Calculated properties

At the ωB97X-D3(BJ) level, gaseous Ni(CO)3(NCMe)⁻ (doublet, in loosely held pieces, anion of: (acetonitrile)tricarbonylnickel) shows a Hirshfeld charge on the Ni atom of -0.20 e and a Hirshfeld spin population on the Ni atom of 0.11.
According to ωB97M-V without VV10//ωB97X-D3(BJ), gaseous In(AsH3) (name: (arsine)indium) has a dipole moment of 1.60 D.
At the optB88-vdW//r2SCAN+rVV10 level, MoO2Cl2 adsorbed on a full inhibitor layer of acetylacetone (enol) (bound by Hacac + NH2* → C5H7O2* + NH3; 3.4 per nm²), less one molecule per cell, on amorphous Si3N4 film surface with NH2 and NH site densities of 4.3 and 4.3 nm⁻², respectively (1.16 nm² cell) (remark: not checked against measurements; one patch of a glass that a learned potential made; the slab has a lower form) shows a molecular adsorption energy (negative if bound) of -1.06 eV.
At the HSE06 on r2SCAN geometries level, a Zn atom (with a share of the trapped electrons; neighbours O at 1.92, 1.93 and 2.03 Å; nearest metal In at 2.65 Å; 4.23 Å from the defect) at interstitial H (charge -1; as a hydroxyl; nearest metals Ga at 2.5 Å, Zn at 2.6 Å, Zn at 2.7 Å, In at 2.7 Å and Zn at 2.8 Å) in InGaZnO4 (amorphous, quench rate = 270 K/ps) (remark: such values missed their lab check; a learned potential made the glass; it may ionize in a larger cell; metals trap two of the electrons, and in HSE06 such forms are almost never as stable as charge +1; includes a lasting rearrangement of the glass) shows a quadrupole coupling C_Q of ⁶⁷Zn of -25.7 MHz and a field-gradient asymmetry η of 0.45.
At the DFT (r2SCAN) level, tetragonal (P42/nmc) ZrO2 with In on 6.25% of the cation sites and compensating vacancies on 1.56% of the O sites (clamped to the polar phase's (111) plane at 0% biaxial strain, in its own lowest orientation, one quasi-random Zr30In2O63 cell) (remark: not checked against measurements) shows a theoretical band gap (counting any defect levels) of 4.14 eV.
At the scalar-relativistic CCSD(T) level, an isolated pair of neutral Tc and Os atoms (lowest electronic state found, relative to the separate atoms) (remark: not checked against measurements; lacks spin-orbit coupling, which matters here; less sure, as one determinant describes the pair poorly) shows an interaction energy (1.8 Å apart) of -1.048 eV.
According to HISS, the (Au_Si–Te_Si) defect complex in silicon (net spin 1 μB at charge 0 and 0 μB at charge -1) (remark: this method missed its lab check) has a transition level above valence band (0/-1) of 1.12 eV and a transition level below conduction band (0/-1) of 0.30 eV.
According to ωB97X-D3(BJ), the pre-reactive complex for the protonolysis reaction PtCl2(CO)2 + N2H4 → Pt(NH2NH)Cl(CO)2 + HCl in the gas phase (singlet) has an entropy at 298 K and 1 bar relative to the separated reactants of -136.2 J/(mol K) and a total Hirshfeld charge on the first reactant's atoms of -0.01 e.
At the r2SCAN + Kubo-Greenwood on PBEsol geometries level, randomly placed interstitial C atoms in NiSi (Pnma) (12.0 per 100 lattice sites, begun on the site that a learned potential chose, atoms at rest, averaged over directions) (remark: not checked against measurements; the interstitials may not be on their most stable site; another site could change it twofold or more; the lattice partly rebuilt itself on relaxing; a cell changed shape, which a film might not allow) shows a residual resistivity of 209 μΩ cm and a residual resistivity per defect concentration of 17 μΩ cm per % of sites.
According to DFT (r2SCAN), an O atom (bonded to 1 In, 1 Ga and 1 Zn at 1.83 to 2.12 Å) in a-InGaZnO (In:Ga:Zn = 2:3:1) (defect-free, quenched sample 2) (remark: such values missed their lab check; a learned potential made the glass) has a quadrupole coupling C_Q of ¹⁷O of 4.72 MHz and a field-gradient asymmetry η of 0.49.
According to PBEsol ΔSCF on r2SCAN+rVV10 geometries, a C atom (in C7H6O; bonded to 3 C) of reacted benzaldehyde (inserted into a surface Si-O bond) on am-SiO2 with a surface OH concentration of 4.1 per nm² (coverage 0.69 per nm²) (remark: not checked against measurements; one small patch, and a learned potential made the glass; the surface is metastable, as it has a lower form; other products may be lower) has a core-level C 1s binding-energy shift (relative to C bonded to 3 C in gaseous benzaldehyde) of -0.56 eV.
At the r2SCAN with spin–orbit coupling + Boltzmann transport with a constant mean free path level, L12 Zr3Al (r2SCAN structure) (remark: the same calculation in r2SCAN missed its lab check; the mean Hall coefficient's sign depends on the scattering that is assumed) shows an ordinary weak-field Hall coefficient at 295 K (negative if electron-like) of 3.48 ×10⁻¹⁰ m³/C.
At the RPA+rSE@PBEsol//r2SCAN+rVV10 level, AlCl3 on hydroxylated anatase TiO2(001) with 4.7 terminal OH per nm² (coverage 0.78 per nm², intact) (remark: not checked against measurements; the real surface's reconstruction is left out; counts from the monomer, though the vapour can be largely dimers) shows an adsorption energy (negative if bound) of -2.13 eV.
According to CCSD(T)//PBE0-D3(BJ), the gas-phase reaction MoCl2(NH2)3 → MoCl(NH2)3 + Cl (remark: a ground state's spin is unsure) has a bond dissociation enthalpy at 298 K of 327.3 kJ/mol.
According to PBEsol ΔSCF on r2SCAN+rVV10 geometries, a surface Ru atom (bonded to 9 Ru, and to Cl of the adsorbate; 1.2 Å below the adsorbate-free surface's top heavy atom; one of 2 alike) beside reacted SiMe3Cl (split into C3H9Si (on O) and Cl (on Ru)) on Ru(0001)-(2×2) with 0.25 ML of O in hcp sites (coverage 0.99 per nm²) (remark: its lab check passed, but had no case like this; other products may be lower) has a core-level Ru 3d5/2 binding energy (from the Fermi level, calibrated to one measured line) of 279.68 eV and a core-level Ru 3d5/2 binding-energy shift (relative to the substrate's own line) of -0.31 eV.
At the transition-state theory on rev-vdW-DF2//r2SCAN+rVV10 level, the reaction [C6H17N2Si]* + MoCp2H2 → H* + [C6H17N2Si]MoH(C5H5)2* (MoCp2H2 = bis(cyclopentadienyl)dihydridomolybdenum) at a full inhibitor layer of bis(dimethylamino)dimethylsilane (bound by SiMe2(NMe2)2 → SiC6H17N2* + ½ H2; 2.0 per nm²) on clean Mo(110) (1.54 nm² cell, gas at 10 Pa) (remark: not checked against measurements; a structure isn't fully relaxed; from a constrained structure, not a true saddle; other bonds change too; with estimated vibrations) shows a log10 of the rate constant of the reaction from the adsorbed state in s⁻¹ (250 °C) of -16.9.